Calculated properties

Crystal, Space group, Case, Theory, Remark, ΔE_sub [eV]
PdHfSi, "Pnma, no. 62", "Sc_Hf, 1 of 8 replaced", DFT (LDA), doubtful: it includes the strain energy of another functional's geometry, -0.01
Sr3SeTe2, "C2/m, no. 12", "P_Se, 1 of 5 replaced", DFT-HSE06, doubtful: it includes the strain energy of another functional's geometry, 3.27